Computed values

Task: estimate the r2SCAN+rVV10 result for C12H2Cl2N8O14 in P2_1/c, monoclinic.
Answer: N 2p orbital occupancy per atom 2.2, occupied N 2p band centre relative to the VBM -7.09 eV, Cl 3p orbital occupancy per atom 4.9 and occupied Cl 3p band centre relative to the VBM -3.05 eV

Task: estimate the r²SCAN result for Ba3SrBiO6 in R-3.
Answer: elastic stiffness constant C15 -1.5 GPa

Q: What does r2SCAN+rVV10 give for cadmium formate dihydrate in P2_1/c, monoclinic?
A: The average Bader volume per Cd atom is 14.8 Å^3, the average Bader volume per H atom is 3.2 Å^3, the average Bader volume per C atom is 6.3 Å^3 and the average Bader volume per O atom is 17.5 Å^3.

Q: What does r²SCAN give for TiPd8In2 in C2/m, monoclinic?
A: The principal component of the electric field gradient at the titanium site is -0.53 ×10²¹ V/m², the titanium electric field gradient (EFG) asymmetry parameter is 0.98, the unsigned quadrupole coupling constant (QCC) of Ti is 3.16 MHz, the frequency of the uppermost Ti NQR line is 0.607 MHz, the principal component of the electric field gradient at the indium site is -4.64 ×10²¹ V/m² and the indium electric field gradient (EFG) asymmetry parameter is 0.19.